{"formula": "(010)-oriented monoclinic Co₂FePt₃ surface", "sg": "C2/m", "case": "5.7 Å film", "xc": "WC", "density of states within about 0.2 eV of the Fermi level [states/eV per atom]": 1.361, "spin polarisation near the Fermi level [%]": -72.89, "largest spin moment on one atom [μB]": 3.363}